HI adsorbed on Al-terminated θ-CuAl2(001) precovered with 10.9 F per nm², 1.46 nm² cell
functional: rev-vdW-DF2
remark: the surface itself rearranges; the layer rearranges into a lower form than its reference; the search may have missed a lower arrangement of the layer; may include a further rebuilding of the surface
change in surface work function after adsorption: 0.26 eV
wavenumber of the stiffest harmonic adsorbate mode: 2088 1/cm